Simulation summary

formula & symmetry & theory & remark & onset of direct absorption at 1 per μm [eV] & calculated onset above band gap [eV] & onset of direct absorption at 10 per μm [eV] & direct absorption at 589 nm [per μm] & efficiency of an ideal solar cell 0.5 μm thick by direct absorption [%] \\
\hline
K8HBr3Cl4 & R-3m, no. 166 & r2SCAN+rVV10 shifted to the HSE06 gap & - & 4.89 & 0.26 & 5.11 & 0.00 & 0.0 \\
C14H14CoN2O4 & P-1, no. 2 & r2SCAN+rVV10 shifted to the HSE06 gap & - & 3.03 & 0.13 & 3.11 & 0.00 & 4.1 \\
NiMnO2(OH) & Cmc21 & r2SCAN+U shifted to the HSE06 gap & - & 3.78 & 0.15 & 4.34 & 0.00 & 0.3 \\
CsBiSe2O8 & R-3, no. 148 & r2SCAN shifted to the HSE06 gap & - & 4.90 & 0.07 & 5.29 & 0.00 & 0.0 \\
V3LiO8 & P21/m, no. 11 & r2SCAN shifted to the HSE06 gap & - & 3.33 & 0.36 & 3.35 & 0.00 & 1.8 \\
V3Na5F14 & Cccm, no. 66 & r2SCAN+U shifted to the HSE06 gap & - & 3.86 & 0.26 & 3.90 & 0.00 & 0.1 \\
CaTlRbBr6 & P-31c, no. 163 & r2SCAN+rVV10 shifted to the HSE06 gap & - & 2.91 & 0.08 & 3.11 & 0.00 & 5.7 \\
DyLiO2 & P21/c, no. 14 & r2SCAN shifted to the HSE06 gap & 4f levels left out & 5.81 & 0.20 & 6.71 & 0.00 & 0.0 \\
HfAg2Cs2S4 & C222, no. 21 & r2SCAN+rVV10 shifted to the HSE06 gap & - & 3.77 & 0.61 & 4.05 & 0.00 & 0.4 \\
C15H19BBr2Fe & P-1, no. 2 & r2SCAN+rVV10 shifted to the HSE06 gap & - & 3.61 & 0.06 & 3.72 & 0.00 & 0.9 \\
TiCdCs2S4 & Fddd, no. 70 & r2SCAN+rVV10 shifted to the HSE06 gap & - & 3.51 & 0.18 & 3.81 & 0.00 & 1.1 \\
C4H5N3S & P-1, no. 2 & r2SCAN+rVV10 shifted to the HSE06 gap & - & 5.00 & 0.11 & 5.18 & 0.00 & 0.0 \\
C14H30O22S2Zn & P-1, no. 2 & r2SCAN+rVV10 shifted to the HSE06 gap & - & 4.32 & 0.45 & 4.36 & 0.00 & 0.0 \\
BiYO2Br2 & P4mm, no. 99 & r2SCAN+rVV10 shifted to the HSE06 gap & - & 3.92 & 0.48 & 4.80 & 0.00 & 0.1 \\
Tl5NaCl6 & C2/m, no. 12 & r2SCAN+rVV10 shifted to the HSE06 gap & - & 3.39 & 0.07 & 4.08 & 0.00 & 1.7 \\
C4H2O4N2 & P21/c, no. 14 & r2SCAN+rVV10 shifted to the HSE06 gap & - & 3.94 & 0.16 & 4.51 & 0.00 & 0.1 \\
PuCaO2I & P21/m, no. 11 & r2SCAN shifted to the HSE06 gap & - & 3.05 & 0.05 & 3.11 & 0.00 & 4.1 \\
SrRbSbS4 & P21/m, no. 11 & r2SCAN+rVV10 shifted to the HSE06 gap & - & 3.11 & 0.03 & 3.48 & 0.00 & 3.3 \\
CsMnCl3·2H2O & Pcca, no. 54 & r2SCAN+U shifted to the HSE06 gap & - & 5.85 & 0.31 & 5.96 & 0.00 & 0.0 \\
Tl2SeBr2Cl4 & I4/mmm, no. 139 & r2SCAN+rVV10 shifted to the HSE06 gap & - & 2.93 & 0.35 & 3.04 & 0.00 & 4.6 \\
Cd2FeBaH8 & P-3m1, no. 164 & r2SCAN shifted to the HSE06 gap & - & 3.35 & 0.26 & 4.41 & 0.00 & 1.9 \\
AcCeCs2Se4 & P2/m, no. 10 & r2SCAN+rVV10 shifted to the HSE06 gap & - & 4.63 & 1.59 & 4.76 & 0.00 & 1.3 \\
C36H30As2N2O4Pd & P-1, no. 2 & r2SCAN+rVV10 shifted to the HSE06 gap & - & 3.95 & 0.11 & 3.95 & 0.00 & 0.0 \\
C12H25Cl3CuN4 & R3 & r2SCAN+rVV10 shifted to the HSE06 gap & - & 3.31 & 0.30 & 3.35 & 0.00 & 1.3 \\
AlBiSeCl4 & I-4, no. 82 & r2SCAN+rVV10 shifted to the HSE06 gap & - & 3.58 & 0.16 & 4.20 & 0.00 & 0.9 \\
LiNaK2Te2 & Ibam, no. 72 & r2SCAN+rVV10 shifted to the HSE06 gap & - & 3.14 & 0.04 & 3.99 & 0.00 & 3.1 \\
Na3GdBr6 & P21/c & r2SCAN+rVV10 shifted to the HSE06 gap & - & 5.41 & 0.13 & 6.49 & 0.00 & 0.0 \\
Mn3SiO4F2 & Pnma & r2SCAN+U shifted to the HSE06 gap & - & 5.05 & 0.99 & 6.25 & 0.00 & 0.0 \\
Mg2CuF6 & P42/mnm, no. 136 & r2SCAN shifted to the HSE06 gap & - & 6.29 & 1.78 & 6.35 & 0.00 & 0.0 \\
CrK3Br6 & P21/c, no. 14 & r2SCAN+U+rVV10 shifted to the HSE06 gap & - & 3.42 & 0.13 & 3.58 & 0.00 & 1.6 \\
rutile-type CoF2 & - & r2SCAN+U shifted to the HSE06 gap & - & 6.21 & 1.19 & 7.21 & 0.00 & 0.0 \\
V2Ni2SrO8 & R-3, no. 148 & r2SCAN+U shifted to the HSE06 gap & - & 4.19 & 0.00 & 4.58 & 0.00 & 0.0 \\